Calculated properties

When CrN3H6 (space group P63/m, #176) is calculated with r2SCAN+rVV10, the max. atomic moment is 2.41 μB, the magnetic polarization J is 0.00 T and the E(lowest non-FM order) − E(FM) is -103 meV per magnetic atom.

When MnCoS2 (space group P-3m1, #164) is calculated with DFT-r2SCAN, the net magnetic moment μ is 0.50 μB/atom.

When MnCuK2F6 (space group P4/m, #83) is calculated with r2SCAN+U, the density is 3.73 g/cm³, the energy relative to competing phases is 4 meV/atom and the N(EF) is 0.15 per eV per atom.

When ThIr5 (space group P6/mmm) is calculated with DFT-r2SCAN, the formation energy from the elements is -0.46 eV/atom.

We ran DFT-HSE06 on tantalum oxide tribromide (space group P42/mnm, #136) and found that its calculated E_gap is 3.32 eV.

We ran DFT-r2SCAN on WYC2 (space group P63/mmc, #194) and found that its N_C,p(EF) is 0.197 per eV per atom of any kind.

When LiSbS2 (space group R-3m, #166) is calculated with DFT-r2SCAN, the density is 3.92 g/cm³, the energy relative to competing phases is 60 meV/atom and the cohesive energy (E_coh) is 3.23 eV/atom.

When SnZrMn2 (space group Fm-3m, #225) is calculated with DFT-r2SCAN, the max. atomic moment is 3.59 μB, the magnetic polarization J is 1.00 T, the absolute value of the spin polarization at EF is 42 % and the E(lowest non-FM order) − E(FM) is 68 meV per magnetic atom.

When Cs2BaP2O7 (space group C2) is calculated with DFT-r2SCAN, the formation energy from the elements is -2.70 eV/atom.

We ran r2SCAN+rVV10 on AuBaI (space group Pnma, #62) and found that its net magnetic moment μ is 0.00 μB/atom.

When Ga6Co5Ba (space group P6/mmm, #191) (double counting: fixed, kelvin: 600) is calculated with PBEsol+DMFT at 600 K with a fixed double counting, paramagnetic, the calculated paramagnetic-phase band gap from dynamical mean-field theory is 0.0 eV, the m*/m_band (DMFT) is 2.2, the electronic specific heat coefficient γ per formula unit from dynamical mean-field theory is 88.8 mJ/(mol K²), the largest long-lived local moment along one axis in paramagnetic DMFT is 0.9 μB and the maximum instantaneous local moment along a single axis (DMFT) is 1.65 μB.

We ran DFT-r2SCAN on ZrRbCsF6 (space group P63mc, #186) and found that its formation energy from the elements is -3.67 eV/atom.